Simulation summary

1. S replacing O near the interface of amorphous HfO2 on a single MoS2 layer, 6.0 Å from interface 1 in a-HfO2, coordinated by 3 Hf: HSE06+D3(BJ) (remark: one site in one model; this method missed its lab check) isotropic HFCC (33S) of the atom with the largest spin population, charge state +1 40.2 MHz
2. a Ga dangling bond (backed by three N) with added SH near the interface of HfO2 on GaN(0001), 0.7 Å into the GaN from interface 1, the Ga face, (0001), of GaN against HfO2: HSE06 hybrid DFT (remark: one site in one model; its depth differs with its charge; this method missed its lab check) isotropic HFCC (33S) of the atom with the largest spin population, charge state +1 47.9 MHz